Computed values

| formula | system | functional | remark | electric quadrupole coupling constant C_Q of the O-17 nucleus [MHz] |
|---|---|---|---|---|
| amorphous InGaZnO4 (cooled at 270 K/ps) | O atom (bonded to 4 Zn; 3.15 Å from the defect) at interstitial H (charge -1; as H on metal; nearest metals Zn at 1.7 Å, In at 1.9 Å, Ga at 2.9 Å, In at 3.1 Å and Ga at 3.5 Å) | LAK on r2SCAN geometries | such values missed their lab check; a learned potential made the glass; usually not the lowest form at this charge; includes a lasting rearrangement of the glass | -1.58 |